crystal	system	theory	remark	result
Rh deposition on an Rh(111) substrate by thermal ALD with sequential exposures to RhH(CO)4 and then N2O	doses: 10 Pa for 2 s then 100 Pa for 10 s, with 5 s purges	a mean-field microkinetic model on optB88-vdW//rev-vdW-DF2 (worse than guessing on published processes)	this model missed its lab check; the model has no sink for the precursor's carbon, so any that stays limits growth; no sign that the precursor is stable	high-temperature end of the ALD window for a scan from 50 to 400 °C 50 °C
Al-terminated L12 Al3Sc(110) with a flat, clean surface	primitive surface cell	LAK + Boltzmann transport	the same calculation in r2SCAN missed its lab check on pure metals	drift-momentum loss fraction 1 − p on electron scattering (specular = 0) 0.146; resistivity size-effect coefficient per surface, Δρ × t, thick-film limit, average over current directions 3.61 μΩ cm nm; (ρ_film − ρ_0)·t/2 for a thick film with two identical surfaces, j ∥ [001] 4.31 μΩ cm nm; (ρ_film − ρ_0)·t/2 for a thick film with two identical surfaces, j ∥ [1-10] 2.90 μΩ cm nm; diffuse scattering fraction 1 - p before relaxation (0 for specular scattering) 0.154; thickness-normalized surface resistivity contribution, Δρ·t per surface, thick film, hypothetical perfectly diffuse surface 24.77 μΩ cm nm
the gas-phase ion-pair formation e⁻ + Hf(NEt2)3 → Hf(NEt2)2⁺ (rearranged) + NEt2⁻ + e⁻	-	r²SCAN-D4//ωB97X-D3(BJ)	not checked against measurements	thermodynamic threshold (T = 0 K) 8.24 eV
homogeneous gas-phase protolytic reaction between BCl3 and HI producing BCl2I and HCl	-	transition-state theory with Eckart tunneling on CCSD(T)//ωB97X-D3(BJ)	the same calculation in ωB97M-V missed its lab check on rates; its basis overbinds saddles with such heavy atoms, so the barrier is probably too low	log10(k_∞/cm³ molecule⁻¹ s⁻¹) at 100 °C -27.8; log10(k_∞/cm³ molecule⁻¹ s⁻¹) at 200 °C -24.6; log10(k_∞/cm³ molecule⁻¹ s⁻¹) at 300 °C -22.4; log10(k_∞/cm³ molecule⁻¹ s⁻¹) at 400 °C -20.9
Ge-doped t-Hf0.5Zr0.5O2 (P42/nmc, 6.25% Ge on cation sites)	epitaxially strained to the (111) plane of the polar phase at +3% biaxial strain, in its own lowest-energy orientation, single Hf15Zr15Ge2O64 SQS	DFT (PBEsol)	not checked against measurements; the tetragonal cell is distorted, and is tetragonal only on average	ε_∞ (mean) 5.23
amorphous-phase InGaZnO4	In atom (bonded to 5 O; to 6 O without the defect; 2.37 Å from the defect) at an O vacancy (charge 0; the missing O was bonded to 1 In, 2 Ga and 1 Zn; nearest metals Ga at 1.5 Å, Ga at 1.7 Å, Zn at 2.2 Å, In at 2.4 Å and Ga at 3.5 Å)	HSE06 on r²SCAN geometries	such values missed their lab check, which had only other elements; a learned potential made the glass; the sign means little, as η is near 1	indium-115 quadrupolar coupling C_Q -266 MHz
surface-bound NH3 on the mixed Al/Co-terminated (110) plane of CoAl	simulation cell of 0.91 nm² in the surface plane	rev-vdW-DF2	not checked against measurements	coverage-averaged adsorption energy at 1.1/nm², per adsorbate, negative when stable -0.95 eV; coverage-averaged adsorption energy at 2.2/nm², per adsorbate, negative when stable -0.87 eV; coverage-averaged adsorption energy at 3.3/nm², per adsorbate, negative when stable -0.78 eV; coverage-averaged adsorption energy at 4.4/nm², per adsorbate, negative when stable -0.73 eV; coverage-averaged adsorption energy at 5.5/nm², per adsorbate, negative when stable -0.63 eV; coverage-averaged adsorption energy at 6.6/nm², per adsorbate, negative when stable -0.54 eV
O-O dimer formed by self-trapped holes (peroxide, defect charge +2) in an amorphous oxide with cation ratio In:Ga:Zn = 1:1:2	on atoms within a few Å of an O site at the top of the valence band, originally bonded to Zn at 1.93 Å, In at 2.13 Å, Zn at 2.15 Å, In at 2.45 Å, Fermi level at the conduction band minimum, against the perfect film	r2SCAN meta-GGA	a learned potential made the glass; not checked against measurements, and a related check on crystals missed; one site in one model; includes a lasting rearrangement of the glass; the holes would rather be in the valence band	formation energy in charge state +2 3.56 eV
gas-phase dissociative ionization e⁻ + SiPh → Si + Ph⁺ + 2 e⁻	-	r²SCAN-D4//ωB97X-D3(BJ)	not checked against measurements	thermodynamic threshold (T = 0 K) 11.62 eV
non-crystalline In–Ga–Zn oxide with [In]:[Ga]:[Zn] = 1:3:6	O atom (bonded to 4 Zn; 2.90 Å from the defect) at an O vacancy (charge 0; the missing O was bonded to 2 Ga and 1 Zn; nearest metals Ga at 1.3 Å, Ga at 1.3 Å, Zn at 3.0 Å, Zn at 3.0 Å and Zn at 3.5 Å)	r2SCAN meta-GGA	such values missed their lab check; a learned potential made the glass; includes a lasting rearrangement of the glass; the sign means little, as η is near 1	¹⁷O quadrupolar coupling constant C_Q 3.46 MHz; η_Q 1
perovskite LaLuO3	(001) film at -1% biaxial strain, space group P21/m, pseudocubic axes a ≤ b	PBEsol on r²SCAN+rVV10 geometries	not checked against measurements	avg. O Born effective charge (BEC, aa component) -2.72 e; ⟨Z*_bb⟩ of O -2.54 e; ⟨Z*_cc⟩ of O -2.72 e
F-covered Si(100)-p(2×1) with all dimers doubly occupied (one F per dimer Si)	surface F atom (bonded to Al of the adsorbate; 1.0 Å below the adsorbate-free surface's top heavy atom) beside reacted AlMe3 (split into C2H6AlF (with F from the slab, on F) and CH3 (on Si)), adsorption density 0.85 nm⁻²	r²SCAN+rVV10	other products may be lower	interatomic distance of the F-Al bond (substrate to adsorbate) 1.72 Å